When the reaction PH3(g) → PH2* + H* (dissociative adsorption) at the two atoms of one dimer (bare Si and bare Si) on clean Si0.75Ge0.25(001)-(2×1) (lateral cell area of 2.41 nm²) is calculated with r2SCAN+rVV10 (remark: one random arrangement of the alloy), the transition-state interatomic distance of the P–Si bond made in the reaction is 2.28 angstrom, the transition-state interatomic distance of the H–Si bond made in the reaction is 2.05 angstrom, the R(P-H) in the transition-state geometry, bond broken is 1.57 angstrom and the minimum possible magnitude of the imaginary frequency at the saddle point is 916 cm⁻¹. We ran r2SCAN+rVV10 on the reaction PH3(g) → PH2* + H* (dissociative adsorption) at the two atoms of the upper terrace's last dimer (bare Si and bare Si) on otherwise H-covered Si(001)-2×1 with rebonded SB steps (4.73 nm² cell) and found that its transition-state interatomic distance of the P–Si bond made in the reaction is 2.29 angstrom, its transition-state interatomic distance of the H–Si bond made in the reaction is 2.17 angstrom, its R(P-H) in the transition-state geometry, bond broken is 1.53 angstrom and its minimum possible magnitude of the imaginary frequency at the saddle point is 871 cm⁻¹.